{"compound": "antifluorite K₂O", "space_group": "Fm-3m, cubic", "method": "G0W0 with the Bethe-Salpeter equation (from r²SCAN)", "energy of the lowest-lying direct excitonic state at the G₀W₀+BSE level [eV]": 3.42, "calculated binding energy of the exciton associated with the optical gap [eV]": 0.73}
{"compound": "SnP₂O₇", "space_group": "R-3, rhombohedral", "method": "G0W0 with the Bethe-Salpeter equation (from r²SCAN)", "energy of the lowest-lying direct excitonic state at the G₀W₀+BSE level [eV]": 7.21, "calculated binding energy of the exciton associated with the optical gap [eV]": 1.12}
{"compound": "SeO2", "space_group": "P42/mbc", "method": "G0W0 with the Bethe-Salpeter equation (from r²SCAN)", "energy of the lowest-lying direct excitonic state at the G₀W₀+BSE level [eV]": 5.06, "calculated binding energy of the exciton associated with the optical gap [eV]": 1.18}
{"compound": "LiAlC", "space_group": "F-43m", "method": "G0W0 with the Wannier-Mott model (from r²SCAN)", "energy of the lowest-lying direct excitonic state at the G₀W₀+BSE level [eV]": 4.52}
{"compound": "AlNaSeS", "space_group": "Pna2₁, orthorhombic", "method": "G0W0 with the Wannier-Mott model (from r²SCAN)", "energy of the lowest-lying direct excitonic state at the G₀W₀+BSE level [eV]": 5.02}
{"compound": "Na₃AgCl₄ (sodium silver chloride)", "space_group": "Pm-3m, cubic", "method": "G0W0 with the Bethe-Salpeter equation (from r²SCAN)", "energy of the lowest-lying direct excitonic state at the G₀W₀+BSE level [eV]": 5.03, "calculated binding energy of the exciton associated with the optical gap [eV]": 1.46}
{"compound": "MoO3", "space_group": "P63/m", "method": "G0W0 with the Bethe-Salpeter equation (from r²SCAN)", "energy of the lowest-lying direct excitonic state at the G₀W₀+BSE level [eV]": 3.43, "calculated binding energy of the exciton associated with the optical gap [eV]": 1.66}
{"compound": "MgBe₂P₂ (magnesium beryllium phosphide)", "space_group": "P-3m1, trigonal", "method": "G0W0 with the Wannier-Mott model (from r²SCAN)", "energy of the lowest-lying direct excitonic state at the G₀W₀+BSE level [eV]": 3.71}
{"compound": "Zn₁₄As₂S₁₇", "space_group": "Cm, monoclinic", "method": "G0W0 with the Wannier-Mott model (from r²SCAN)", "energy of the lowest-lying direct excitonic state at the G₀W₀+BSE level [eV]": 2.27}
{"compound": "CsAu(OH)2", "space_group": "P1", "method": "G0W0 with the Bethe-Salpeter equation (from r²SCAN)", "energy of the lowest-lying direct excitonic state at the G₀W₀+BSE level [eV]": 4.40, "calculated binding energy of the exciton associated with the optical gap [eV]": 2.02}
{"compound": "orthorhombic SrSnO3", "space_group": "Pnma", "method": "G0W0 with the Wannier-Mott model (from r²SCAN)", "energy of the lowest-lying direct excitonic state at the G₀W₀+BSE level [eV]": 3.87}